DFT results

At the Boltzmann equation in the hybrid HSE06 level, V₂Cu₃O₈ (P-1, no. 2) (remark: without scattering by spins) shows a ratio of maximum to minimum directional lattice thermal conductivity at 300 K from the Boltzmann transport equation with HSE06 of 5.79, a HSE06 Boltzmann-transport lattice thermal conductivity κl along the poorest-conducting direction at 300 K of 2.11 W m⁻¹ K⁻¹ and a Tr(κph)/3 at 300 K at the HSE06 level of 8.02 W m⁻¹ K⁻¹.
At the Boltzmann equation in the hybrid HSE06 level, InHg₂CuSe₄ (Cm, no. 8) (remark: k-mesh untested) shows a ratio of maximum to minimum directional lattice thermal conductivity at 300 K from the Boltzmann transport equation with HSE06 of 1.40, a HSE06 Boltzmann-transport lattice thermal conductivity κl along the poorest-conducting direction at 300 K of 0.72 W m⁻¹ K⁻¹ and a direction-averaged lattice thermal conductivity κ_lat at 300 K from the HSE06 phonon BTE of 0.86 W m⁻¹ K⁻¹.
At the Boltzmann equation in the hybrid HSE06 level, delafossite GaCuO₂ shows a ratio of maximum to minimum directional lattice thermal conductivity at 300 K from the Boltzmann transport equation with HSE06 of 1.85, a HSE06 Boltzmann-transport lattice thermal conductivity κl along the poorest-conducting direction at 300 K of 24.24 W m⁻¹ K⁻¹, a mean relative phonon linewidth at 300 K (HSE06) of 1.5 % and a direction-averaged lattice thermal conductivity κ_lat at 300 K from the HSE06 phonon BTE of 31.07 W m⁻¹ K⁻¹.
At the Boltzmann equation in the hybrid HSE06 level, Mo₂ScO₆ (P2₁, no. 4) (remark: without scattering by spins) shows a ratio of maximum to minimum directional lattice thermal conductivity at 300 K from the Boltzmann transport equation with HSE06 of 1.23, a HSE06 Boltzmann-transport lattice thermal conductivity κl along the poorest-conducting direction at 300 K of 8.69 W m⁻¹ K⁻¹ and a Tr(κph)/3 at 300 K at the HSE06 level of 9.61 W m⁻¹ K⁻¹.